Calculated properties

| formula | space group | method | surface energy σ [J m⁻²] |
|---|---|---|---|
| rhombohedral BiSe (0001) | R-3m | r2SCAN+D4 | 0.13 |